Computed values

We ran LAK on r2SCAN geometries on an O atom (neighbours In at 2.13 Å (which has 5 O), In at 2.20 Å (4 O), In at 2.23 Å (6 O), In at 2.36 Å (6 O); 3.44 Å from the defect) at an O vacancy holding one H (charge 0; as H on metal; the missing O was bonded to 4 In; nearest metals In at 1.9 Å, In at 2.0 Å, In at 2.5 Å, In at 2.9 Å and In at 4.1 Å) in amorphous InGaZnO_x (In/Ga/Zn molar ratio 10/1/1) (remark: a learned potential made the glass; it may ionize in a larger cell; this form is never the stable one in HSE06) and found that its s-projected atomic spin population (PAW sphere) is 0.006 electrons and its p-electron spin moment of the atom within its PAW sphere is 0.046 electrons.
When CHC(CH)O* → CHCO* + CH* on Al/Ru-terminated RuAl(110) is calculated with harmonic transition-state theory on rev-vdW-DF2 (remark: this method missed its lab check on barriers), the log10(kf/s⁻¹) at 200 °C is 9.3, the log10(kf/s⁻¹) at 300 °C is 10.1, the log10(kf/s⁻¹) at 400 °C is 10.6 and the lg(k_rev/s⁻¹) at 300 °C, site-normalised, unit coverages is 3.8.
When (CH₃)₂NNH₂(ads) → CH₃N(CH₂)NH₂(ads) + H(ads) on Mo(110) at a N(CH₃)₂ precoverage of 4.5 nm⁻² (slab cell with a surface area of 1.12 nm²) is calculated with RPBE//rev-vdW-DF2 (remark: the layer rearranges into a higher form than its reference, and a lower one may exist; the barrier may be too high, as the path starts above the reactants' lowest state; the reactant is unbound in this method, so this means little), the ETS − EIS, with the adsorbed reactant as initial state is 1.25 eV.
When substitutional N on the O site near the interface of SiO₂ on the polar faces of GaN (N-face (000-1) GaN/a-SiO₂ interface 2, site 1.2 Å into the SiO₂, bonded to 2 Si) is calculated with r2SCAN (remark: one site in one model; includes a wider rearrangement of the stack; not converged with the cell's size; the same calculation in HSE06 missed its lab check), the thermodynamic charge transition level ε(+2/+1) referenced to the GaN valence band maximum is 0.01 eV and the thermodynamic charge transition level ε(+1/-1) referenced to the GaN valence band maximum is 1.50 eV.
We ran DD-PBE0 on HSE06 geometries on La on Al's site next to Y on Al's site in α-Al2O3 (R-3c) (charge -1, spin 1/2, about C1 symmetry, nucleus: Y with 7 O at 2.08 to 3.04 Å, part of the defect and with the most spin) and found that its spin density integrated over the atom's Voronoi cell is 0.305 electrons.
We ran PBEsol ΔSCF on r2SCAN geometries on the tellurium-tellurium pair (Te_Si–Te_Si) in Si (charge 0, atom: Te with 6 Si at 2.58 to 3.30 Å and 1 Te at 3.32 Å, part of the defect) (remark: such values missed their lab check, which had only other elements; one k-point can split like atoms by about 0.3 eV; less sure, as charge may have moved towards the hole) and found that its Te 3d core-level binding energy shift relative to substitutional Te on the Si site in charge state +2 is -1.93 eV.
When tetragonal (P42/nmc) Hf0.5Zr0.5O2 with Ba on 3.12% of the cation sites and compensating vacancies on 1.56% of the O sites (clamped to the polar phase's (111) plane at +2% biaxial strain, in its own lowest orientation, one quasi-random Zr16Hf15BaO63 cell) is calculated with r2SCAN (remark: the same calculation in r2SCAN+rVV10 missed its lab check; the tetragonal cell is distorted, and is tetragonal only on average), the relative energy (polar Pca2_1 film = 0) is 36.8 meV per formula unit.
We ran CCSD(T) with measured sublimation enthalpies on the reaction Ni(tmeda)Cl2(g) + chd(g) → Ni(s) + tmeda(g) + C6H6(g) + 2 HCl(g) (chd: 1,3-cyclohexadiene, tmeda: tetramethylethylenediamine) and found that its 298 K reaction enthalpy is 1.26 eV.
When an H atom (of a hydroxyl; nearest O at 0.998 and 1.61 Å; its O has Zn at 2.07 Å (which has 4 O), In at 2.13 Å (6 O), In at 2.19 Å (5 O)) at interstitial H (charge +1; as a hydroxyl; nearest metals Zn at 2.4 Å, Zn at 2.4 Å, In at 2.5 Å, In at 2.6 Å and Ga at 2.7 Å) in amorphous InGaZnO_x (In/Ga/Zn molar ratio 2/1/2) is calculated with HSE06 on r2SCAN geometries (remark: such values missed their lab check, which had only other elements; a learned potential made the glass), the C_Q(²H) is 0.192 MHz and the asymmetry parameter η of the electric field gradient tensor is 0.05.
We ran DD-PBE0 on a single H trapped at an O vacancy in amorphous In–Ta–O with an In:Ta cation ratio of 5:1 (Fermi level at the CB minimum, reservoirs ½O₂ and ½H₂) (remark: a learned potential made the glass; not checked against measurements; single trapped electrons weren't searched, and may be lower in hybrids) and found that its site-to-site variation (standard deviation) of ΔHf for the defect with charge +1 is 0.52 eV.
We ran PBEsol on rescaled r2SCAN geometries on an unsupported (111) film with a thickness of 3.1 nm, made of TiSi₂ (titanium silicide) (Fddd) (50-atomic-layer slab, Si termination on both sides, each truncated 0.28 Å above the underlying Si layer, axes chosen so that a < b < c) (remark: this method missed its lab check on elements' work functions; partly reconstructed from the ideal cut) and found that its workfunction ϕ is 4.98 eV.
When tantalum on the silicon site (Ta_Si) in 4H-SiC (P6₃mc) (4H polytype, charge 0, spin 1/2, on the quasi-cubic site of Si, about C1 symmetry, nucleus: C with 3 Si at 1.87 to 1.88 Å and 1 Ta at 2.12 Å, 2.12 Å from the atom with the most spin) is calculated with PBEsol on HSE06 geometries (remark: not fully relaxed), the isotropic HFCC for ¹³C is -10.3 MHz, the axial component b of the carbon-13 hyperfine tensor (A∥ = a + 2b) is 1.06 MHz and the spin density integrated over the atom's Voronoi cell is 0.030 electrons.
We ran r2SCAN on an O atom (bonded to 2 In and 1 Zn; 2.57 Å from the defect) at interstitial H (charge -1; as H on metal; nearest metals Ga at 1.7 Å, Zn at 1.8 Å, Ga at 2.7 Å, Ga at 3.1 Å and In at 3.2 Å) in amorphous InGaZnO_x (In/Ga/Zn molar ratio 2/3/1) (remark: not checked against measurements; a learned potential made the glass; usually not the lowest form at this charge; without the cell's charged background, about 0.2 eV higher per unit of positive charge; with the core hole its sign may differ) and found that its initial-state oxygen 1s core-electron binding energy minus its mean value in the film without defects is -0.43 eV and its O 1s binding energy shift in the initial-state approximation, relative to the same atom without the defect is -0.14 eV.
When one triplet O2 molecule in non-crystalline GeSe₂ (lowest-energy interstitial site of one cell, centre 3.32 Å from the nearest pristine host atom, shortest contact with the host O···Ge 3.33 Å) is calculated with r2SCAN+rVV10 (remark: not checked against measurements; a learned potential made the glass; the search can miss sites where the gas takes an electron or reacts), the incorporation energy relative to the isolated gas species (negative if bound) is -0.24 eV and the zero-point correction to the dissolution energy is 0.02 eV.
We ran HSE06 on Be on B's site next to Mg on B's site in BN (F-43m) (in its lowest form at each charge) (remark: not checked against measurements) and found that its lowest principal value of the force dipole tensor at defect charge q = 0 (positive when it dilates the crystal) is 23.9 eV, its intermediate eigenvalue of the elastic dipole tensor in charge state 0 (positive for lattice expansion) is 32.0 eV and its P1 in the 0 charge state (elastic dipole principal values ordered P1 ≥ P2 ≥ P3, positive for dilatation of the crystal) is 36.5 eV.
We ran LC-ωPBE-D3(BJ)/SMD//B3LYP-D4 on the aqueous cleavage of the Si-O bond of Si(OH)3-OSn(OH)3 (a cluster model of a silicate of Sn) by water (helped by H3PO4) (3 further explicit waters, etchant at 1 mol/L, an alternative to the lowest path found, associative path) (remark: this method missed its lab check; the metal has fewer neighbors than in many solids, so may react far more easily than its film; the metal may hold too few waters; forms with a further bridge, which can be much lower, were left out) and found that its largest free energy barrier at 25 °C measured from the reactants or any preceding minimum is 67.0 kJ/mol.
When one impact of a neutral 15 eV Ar atom on adsorbate-free buckled-dimer Ge(100)-p(2×2) surface (at normal incidence, aiming point 0.1 Å from the highest Ge atom, line of incidence 0.10 Å from surface Ge and 1.87 Å from Ge at a depth of 1.6 Å, substrate at 0 K, depths relative to the highest substrate atom, positive into the substrate) is calculated with r2SCAN molecular dynamics (remark: one trajectory, not a mean), the distance between the projectile and the closest atom at time 1.3 fs is 3.89 Å, the distance between the projectile and the closest atom at time 8.9 fs is 3.24 Å, the distance between the projectile and the closest atom at time 16.7 fs is 2.60 Å, the distance between the projectile and the closest atom at time 24.8 fs is 1.98 Å, the distance between the projectile and the closest atom at time 33 fs is 1.64 Å and the distance between the projectile and the closest atom at time 46.9 fs is 2.30 Å.
We ran transition-state theory on RPBE with PBEsol's prefactor on isolated Mn(ads) at step B (triangular microfacet) of Ru(0001) (remark: the same calculation in r2SCAN+rVV10 missed its lab check on barriers) and found that its per-path rate constant for adatom hopping on the terrace at 25 °C is 5.2e+09 s⁻¹, its per-path rate constant for adatom hopping on the terrace at 100 °C is 1.8e+10 s⁻¹ and its per-path rate constant for adatom hopping on the terrace at 250 °C is 7.4e+10 s⁻¹.
We ran r2SCAN on GaAlAs₂ (P-4m2) doped with beryllium to 6.8×10²⁰ cm⁻³ (6.25% of the aluminum sites) (atomically ordered alloy, neutral dopants on a regular lattice, r2SCAN cell of the dopant-free crystal, SOC off) (remark: not checked against measurements) and found that its doped-to-undoped band velocity ratio at the Fermi surface, corrected for supercell band folding is 1, its spectral weight of the unfolded band at the Fermi surface is 98 %, its relative Be weight in the band's Fermi-surface states is 0.8 % and its pre-doping band weight on the replaced atom at EF is 0.5 %.
When gaseous GeEtCl (name: chloro(ethyl)germanium) is calculated with G0W0@ωB97X-D3(BJ)//ωB97X-D3(BJ), the ionisation energy of occupied level 7, counted from the highest, degenerate levels grouped is 15.6 eV and the ionisation energy of occupied level 8, counted from the highest, degenerate levels grouped is 16.5 eV.
We ran ωB97M-V//ωB97X-D3(BJ) on the gas-phase reaction between SiH₃N(CH₃)₂ and SiHCl yielding the insertion product CH₃N(CH₃)SiH₂SiH₂Cl and found that its enthalpy of reaction at 298 K is -174.0 kJ/mol, its reaction free energy ΔG at 100 °C and 1 bar is -112.3 kJ/mol, its reaction free energy ΔG at 200 °C and 1 bar is -94.9 kJ/mol, its reaction free energy ΔG at 300 °C and 1 bar is -77.6 kJ/mol and its reaction free energy ΔG at 400 °C and 1 bar is -60.3 kJ/mol.
When a substrate-free Hf₀.₅Zr₀.₅O₂ film 6 cation layers thick, cut parallel to the (100) plane of the non-polar Pbcn crystal (Miller indices referred to a 4.9 × 5.7 × 5.2 Å cell, alternating Hf and Zr planes, 1 HF adsorbed per 30 Å² cell on each surface) is calculated with one-shot HSE06 on r2SCAN+rVV10 orbitals and geometries (remark: not checked against measurements; the bare film is only metastable; sensitive to the arrangement of H), the ionisation energy change ΔIE from the bare film (bulk band-edge reference, two-face average) is 0.32 eV.
We ran ωB97M-V/C-PCM//B3LYP-D4 on the aqueous cleavage of the Si-Si bond of Si(OH)-Si at a corner of a ten-atom cage cut from silicon and capped with H, as on a (111) face (a cluster model of silicon) by F⁻ with NH4⁺ (3 further explicit waters, etchant at 1 mol/L, its parts already together, associative path) (remark: this method missed its lab check) and found that its free energy of the pre-reaction complex with respect to the isolated reactants at 25 °C is 19.1 kJ/mol, its activation free energy from the separated reactants to the first transition state (Si–F bond formation) at 25 °C is 49.8 kJ/mol, its ΔG(INT1, adduct) at 25 °C relative to separated reactants is 31.4 kJ/mol, its free energy of intermediate 2, with the bond cleaved and a new group on the centre, relative to the isolated reactants at 25 °C is 44.0 kJ/mol, its Gibbs free energy change at 25 °C from the isolated reactants to the third transition state (transfer of hydrogen) is 67.0 kJ/mol and its Gibbs energy ΔG of the post-reactive complex relative to the reactants at infinite separation (25 °C) is -45.0 kJ/mol.
We ran rev-vdW-DF2 on SiH₂Cl adsorbate on the Si-terminated (111) surface of CoSi₂ precovered with 3.4 C₂H₅C₅H₄ per nm² (slab cell with a surface area of 1.49 nm²) (remark: this method missed its lab check on clean surfaces; the layer has a lower arrangement that the search missed; the clean surface's cell may differ in width) and found that its E_ads − E_ads(clean surface), positive if weaker is 0.82 eV.
We ran r2SCAN on PBEsol geometries on W-site Cr impurity at the mixed dislocation (b = 1/2⟨111⟩, character angle 71°) in W (Im-3m) (Burgers vector b = 1/2⟨111⟩, ξ = ⟨111⟩, glide on (110), linear defect density of 1 per 8.2 Å) (remark: this method missed its lab check) and found that its binding energy to the dislocation (positive = attractive) is 0.93 eV.
We ran r2SCAN+rVV10 on a bilayer of α-In2Se3-type In2Te3 (fourfold side down) with its upper layer shifted 5/12 of the cell's long diagonal from AbBcA AbBcA stacking (sites lettered from the bottom, anions in capitals, AbBcA BcCaB is at 1/3) (remark: not checked against measurements; rough, as the gap is nearly or fully closed; a layer's own planes slip at some shifts, so it may keep its form only by symmetry) and found that its relative energy with respect to AbBcA BcCaB stacking is 12.92 meV per unit cell, its spacing of the atomic planes bounding the van der Waals gap is 3.324 Å and its ΔV (top vacuum − bottom vacuum) is -1852.5 mV.
When a surface O atom (bonded to H and 2 Hf, and to Al of the adsorbate; 0.1 Å above the adsorbate-free surface's top heavy atom) beside the adsorbed product of the step O-H* + AlMe2Cl → O-AlMeCl* + CH4 on hydroxylated m-HfO₂(001) slab with 7.6 bridge-bonded OH per nm² of surface (θ = 0.95 nm⁻²) is calculated with r2SCAN on r2SCAN+rVV10 geometries (remark: the product may have lower forms), the O Bader charge (ground state) is -1.39 e and the atoms-in-molecules (AIM) charge on O with the core vacancy present and its charge counted is -1.04 e.
We ran HSE06 on Al substituting for Hf near the a-HfO₂/a-Al₂O₃ interface (a-HfO₂ side, 1.1 Å from interface 2, site with 6 O nearest neighbors) (remark: one site in one model; shallow levels aren't counted; includes a wider rearrangement of the stack) and found that its stable defect charge at EF − EV = 0, with EV that of a-HfO₂ is 1 e and its charge state of lowest formation energy at the conduction band minimum of amorphous HfO₂ is -1 e.
We ran HSE06 on the zinc-zinc pair (Zn_Ga–Zn_Ga) in GaN (gallium nitride) (charge -1, spin 1/2, about Cs symmetry, nucleus: N with 2 Ga at 1.92 to 1.93 Å and 2 Zn at 2.06 to 2.07 Å, with the most spin) and found that its atomic p spin population ρp (PAW sphere) is 0.387 electrons.
We ran LAK on r2SCAN geometries on a Ga atom (bonded to 4 O; 3.53 Å from the defect) (the lower in coupling of 2 such) at an O vacancy with one H 2.4 Å away (charge -1; as H on metal; the missing O was bonded to 1 Ga and 2 Zn; the metals nearest to the vacant site are Ga at 1.4 Å, Zn at 1.6 Å, Zn at 1.7 Å, Ga at 3.3 Å and Ga at 3.4 Å) in amorphous Ga-Zn-O with Ga:Zn = 1:1 (remark: such values missed their lab check; a learned potential made the glass; metals trap two of the electrons) and found that its ⁷¹Ga NMR quadrupolar coupling parameter C_Q is -13.5 MHz.
When a CuGaP₂S₆ monolayer with the CuInP₂S₆ prototype structure (P↑, relaxed from a polar initial configuration) is calculated with PBEsol (remark: not checked against measurements; another form is lower than the polar one), the calculated bandgap is 1.59 eV.
When a surface Zn atom (bonded to 3 O, and to Cl of the adsorbate; 1.1 Å below the adsorbate-free surface's top heavy atom; one of 3 alike) beside reacted SiMe3Cl (split into C3H9FSi (with F from the slab, with no bond to the surface) and Cl (on Zn)) on fluorinated wurtzite ZnO(0001), with 5.6 bridging F per nm² (θ = 0.92 nm⁻²) is calculated with r2SCAN ΔSCF on r2SCAN+rVV10 geometries (remark: its lab check passed, but had no case like this; the slab has an unscreened polarization field; other products may be lower), the final-state contribution to the Zn 2p3/2 core-level shift relative to the substrate peak is 0.34 eV.